Calculated properties

Calculations on interstitial H in the Al2O3/Si(001) interface region (7.9 Å inside the Si at interface 2, the lower (001) face against Al2O3, bonds to 2 Si in the +1 charge state and to 1 Si in the -1 charge state) with HSE06 (remark: one site in one model; its depth differs with its charge; this method missed its lab check) yield a transition level above valence band of Si (+1/-1) of 0.78 eV, a transition level below conduction band of Si (+1/-1) of 0.35 eV, a transition level above valence band of amorphous Al2O3 (+1/-1) of 4.18 eV and a transition level below conduction band of amorphous Al2O3 (+1/-1) of 1.25 eV.
Calculations on an In atom (bonded to 5 O; 3.58 Å from the defect) at an O vacancy holding one H (charge -1; as H on metal; the missing O was bonded to 3 In and 1 Zn; nearest metals In at 1.7 Å, Zn at 1.7 Å, In at 2.1 Å, In at 2.5 Å and Ga at 3.6 Å) in amorphous InGaZnO4 (a-InGaZnO4) with r²SCAN (remark: not checked against measurements; a learned potential made the glass; it may ionize in a larger cell; metals trap two of the electrons, and in HSE06 such forms are almost never as stable as charge +1; without the cell's charged background, about 0.2 eV higher per unit of positive charge; with the core hole its sign may differ) yield an initial-state In 1s binding-energy shift (relative to its element's mean in the defect-free film) of -0.40 eV and an initial-state In 1s binding-energy shift (relative to the same atom without the defect) of 0.01 eV.
With optB86b-vdW on r2SCAN geometries, we obtain for Ni diffusion via vacancies in OsAl (Pm-3m) (at an Al lattice site with a paired Al vacancy, rich limits bounded by the pure elements or by spontaneously forming vacancies, no competing compounds included) (remark: the same calculation in r2SCAN missed its lab check; an upper bound; diffusion in real samples may be far faster) an activation energy of diffusion with equilibrium vacancies (Os-rich) of 5.70 eV and an activation energy of diffusion with equilibrium vacancies (Al-rich) of 6.44 eV.
With r²SCAN, we obtain for a Sb-on-Y substitution in C-type Y2O3 (yttrium site having 6 oxygen neighbours, mean distance 2.28 Å, excess of spin-up over spin-down worth 0 μB at charge +2 and 1 μB at charge +1) (remark: one charge is never the lowest (negative U); the host also self-traps holes; such barriers missed their lab check, and real ones can be far lower) a classical capture barrier from the configuration-coordinate curves (hole capture at charge +1) of 0.30 eV and a Marcus capture barrier (hole capture at charge +1) of 0.42 eV.
Calculations on a Ti atom (bonded to 1 H at 1.82 Å and 3 N at 2.05 to 2.11 Å; bonded to the added H; in the electrode's outer plane that the polarization points towards) at interstitial H (1.8 Å into the orthorhombic Hf0.5Zr0.5O2 from the electrode's outer plane that the polarization points towards) in a stack of orthorhombic Hf0.5Zr0.5O2 between TiN(111) electrodes with PBEsol ΔSCF on r2SCAN geometries (remark: atoms' shifts narrowly missed their lab check; one small model of the interface; the stack's own moments are left out) yield a core-level Ti 2p3/2 binding energy (from the Fermi level, calibrated to one measured line) of 455.03 eV, a core-level Ti 2p binding-energy shift (relative to the mean line inside the electrode without the defect) of -0.53 eV, an initial-state part of the Ti 2p shift (relative to the mean line inside the electrode without the defect) of -0.57 eV and a final-state (screening) part of the Ti 2p shift (relative to the mean line inside the electrode without the defect) of 0.04 eV.
Calculations on adsorbed HCHO on Ru(0001) bearing 1.3 preadsorbed 1,5-cyclooctadiene (cod) molecules per nm² (1.59 nm² cell, cod: 1,5-cyclooctadiene) with optB88-vdW//rev-vdW-DF2 (remark: the same calculation in rev-vdW-DF2 missed its lab check on clean surfaces) yield an adsorption energy (negative if bound) of -1.44 eV.
With PBEsol, we obtain for the band of the symmetric N-H stretch of hydrogen-bonded NH2 bonded to Si (one mode per cell) at the reacting site after the step N-H* + HfCl4 → N-HfCl3* + HCl on (10-10) surface of β-Si3N4 bearing 4.5 NH2 and 4.5 NH per square nanometer (in-plane cell area of 1.3 nm²) (remark: not checked against measurements; the product may have lower forms) an infrared intensity (per cell, field normal to the surface) of 1.4 km/mol.
With r2SCAN ΔSCF on r2SCAN+rVV10 geometries, we obtain for a Mo atom (bonded to 2 O and 2 Cl, and to O of the surface) of intact adsorbed MoO2Cl2 on hydroxylated anatase TiO2(001) at a terminal OH coverage of 4.7 nm⁻² (0.78 nm⁻² coverage) (remark: not checked against measurements; the real surface's full reconstruction is left out; less sure, as electrons probably drifted into a level that the hole pulls down; less sure for a transition metal in a compound) a core-level Mo 3d5/2 binding-energy shift (relative to Mo bonded to 2 O and 2 Cl in gaseous MoO2Cl2) of -1.12 eV and a final-state (screening) part of the Mo 3d5/2 shift (relative to Mo bonded to 2 O and 2 Cl in gaseous MoO2Cl2) of -1.79 eV.
With rev-vdW-DF2 on r2SCAN+rVV10 geometries, we obtain for the reaction S-S + H2 → S-H + H-S of one molecule with one S-S bond in non-crystalline GeS2 (mean of representative bonds, n = 2) (remark: the same calculation in r2SCAN+rVV10 missed its lab check on reaction energies; a learned potential made the glass; many such bonds gave no path; at some sites it includes a lasting rearrangement of the glass) a reaction energy (from the free gas and the empty glass, negative if favourable) of -0.62 eV.
With r²SCAN, we obtain for a Si vacancy near the interface of nitrided SiO2 on Si(110) (4-fold Si-coordinated site in Si, 2.7 Å away from interface 1, EF = EV(Si), μ from elemental Si) (remark: one site in one model; the defect moves or rebonds away from this site; includes a wider rearrangement of the stack; its rebonding leaves an atom further out short of a bond; not checked against measurements) a formation energy (charge 0) of 3.10 eV.
Calculations on an O atom (bonded to 3 In and 1 Zn; 3.53 Å from the defect) at an O vacancy with one H 2.7 Å away (charge -1; as H on metal; the missing O was bonded to 1 In, 1 Ga and 1 Zn; the metals nearest to the vacant site are Ga at 1.6 Å, Zn at 1.7 Å, In at 2.3 Å, Zn at 3.2 Å and Zn at 3.7 Å) in amorphous In-Ga-Zn oxide (In:Ga:Zn = 5:1:6) with r²SCAN (remark: such values missed their lab check; a learned potential made the glass; it may ionize in a larger cell; metals trap two of the electrons, and in HSE06 such forms are almost never as stable as charge +1) yield a quadrupole coupling C_Q of ¹⁷O of 3.07 MHz and a field-gradient asymmetry η of 0.75.
Calculations on the reaction CN* → C* + N* on Al/Co-terminated CoAl(110) with harmonic transition-state theory on optB88-vdW//rev-vdW-DF2 (remark: the same calculation in rev-vdW-DF2 missed its lab check on barriers) yield a log10 of the backward rate constant in s⁻¹ (300 °C, per site at unit coverages) of -4.2.
Calculations on La at the Σ5 (210)[001] symmetric tilt grain boundary in bcc Mo (substituting for Mo 0.3 Å from the boundary plane, one solute atom per 0.89 nm²) with r²SCAN (remark: this method missed its lab check) yield a segregation energy from a substitutional site in bulk Mo (negative if bound) of -1.30 eV.
With PBEsol, we obtain for Co diffusion along the Σ27 (115)[1-10] symmetric tilt grain boundary in fcc Cu (remark: the same calculation in r2SCAN missed its lab check) an activation energy including any defect formation (along [1-10]) of 1.49 eV and an activation energy including any defect formation (along [55-2]) of 1.73 eV.
With HSE06-D3(BJ)//r2SCAN+rVV10, we obtain for the etch step (*N)(*O)2Si(NH2) + HF(g) → (*O)2SiF(NH2) + *NH (HF breaking the Si-N back bond) on a-Si2N2O (1.7 NH2 nm⁻², 3.4 OH nm⁻², 3.4 NH nm⁻²) (central Si with r(Si–O) = 1.63, 1.64 Å and r(Si–N) = 1.71, 1.72 Å before reaction, scissile bond 1.72 Å, A_cell = 1.18 nm²) (remark: one patch of a glass that a learned potential made; one site of one small amorphous model; the surface is metastable, as it has a lower form) a calculated gap of the thin slab with its surface states (before the step) of 5.19 eV, a highest occupied level of the slab (before the step, relative to vacuum) of -6.25 eV, a lowest unoccupied level of the slab (before the step, relative to vacuum) of -1.06 eV and a calculated gap of the thin slab with its surface states (at the transition state) of 5.24 eV.
With optB88-vdW//rev-vdW-DF2, we obtain for HCOOH* → HCO* + OH* on CH2CHCH2-precovered Rh(111) (3.0 CH2CHCH2/nm²) (in-plane cell area 1.01 nm²) (remark: not checked against measurements) a reaction energy (each species adsorbed separately) of -0.10 eV.
Calculations on a surface Hf atom (bonded to 4 O and 2 F, and to N of the adsorbate; 1.0 Å below the adsorbate-free surface's top heavy atom) beside intact adsorbed HNMe2 on F-terminated monoclinic HfO2(001) (7.6 bridging F/nm²) (0.95 nm⁻² coverage) with PBEsol ΔSCF on r2SCAN+rVV10 geometries (remark: its lab check passed, but had no case like this; one of several forms of this termination; the surface is metastable, as it has a lower form; its calibration, in a metal, may not carry over; less sure for a transition metal in a compound) yield a core-level Hf 4f7/2 binding energy (from the vacuum level of the adsorbate-free surface, calibrated to one measured line) of 22.14 eV.
With HSE06-D3(BJ)//r2SCAN+rVV10, we obtain for the reaction O-H* + SiHMe(OEt)2 → O-SiHMe(OEt)* + EtOH (first ligand exchange) on OH-terminated α-cristobalite SiO2(101) with 4.9 OH nm⁻² as single silanols (in-plane supercell area of 1.63 nm²) a lowest unoccupied level of the slab (after the step, with any gaseous product gone, relative to vacuum) of -0.93 eV.
Calculations on the reaction [Sn(C6H4O2)(OH)2(H2O)2] + C6H6O2 ⇌ [Sn(C6H4O2)2(H2O)2] + 2 H2O in aqueous solution (ligand, in any protonation state: catecholate) with LC-ωPBE-D3(BJ)/SMD//B3LYP-D4 with no outer waters (remark: not checked against measurements, and ωB97M-V/SMD's mean absolute error on binding constants is 9.3 log units) yield a log10 of the equilibrium constant at 25 °C of 2.0.
Calculations on an O atom (bonded to 1 In and 2 Ga; 3.81 Å from the defect) at interstitial H (charge +1; as a hydroxyl; nearest metals Ga at 2.3 Å, Zn at 2.5 Å, In at 2.6 Å, Ga at 3.0 Å and In at 3.2 Å) in amorphous In-Ga-Zn-O (In:Ga:Zn = 2:3:1) with LAK on r2SCAN geometries (remark: such values missed their lab check; a learned potential made the glass) yield a quadrupole coupling C_Q of ¹⁷O of 5.17 MHz.
Calculations on one Re atom on free-standing monolayer InSe with one Se vacancy in the upper face (where it lands from above) with r2SCAN+rVV10 (remark: this method missed its lab check) yield a height above the sheet's mid-plane of 2.70 Å.
With r2SCAN+rVV10, we obtain for a metal-ferroelectric-metal stack of (111)-oriented Pca2_1 Hf0.5Zr0.5O2 and Ir(111) electrodes at zero bias (6 cation planes thick, ordered alloy, fcc Ir strained to fit the film, abrupt single-domain model, polarization counted from cubic fluorite, with 1/2 O removed and 1/2 N added for each outermost cation at its top interface, polarized toward the top interface, at the interface that the polarization points away from) (remark: not checked against measurements) an areal density of contacts from the film's Zr to the electrode's Ir of 13.3 per nm², a shortest length of contacts from the film's Zr to the electrode's Ir of 3.06 Å and a mean length of contacts from the film's Zr to the electrode's Ir of 3.39 Å.
With DD-PBE0, we obtain for diffusion of the Al self-interstitial in bulk corundum Al2O3 (charge +3) (remark: the same calculation in r2SCAN missed its lab check; no finite-size charge correction) a migration barrier of 1.45 eV.
With ωB97M-V/C-PCM//B3LYP-D4, we obtain for aqueous germanium–germanium bond oxidation in the Ge(GeH3)(OH)F–GeH3 cluster model of Ge with HO2⁻ as the oxidant (3 extra explicit H2O, [etchant] = 1 M, multistep oxidation pathway) (remark: this method missed its lab check; probably too high, as this functional overestimates saddles with a long O-O bond) a Gibbs energy of the second transition state relative to the separated reactants (Ge-O forms, Ge-Ge breaks and O-O breaks, 25 °C) of 48.4 kJ/mol.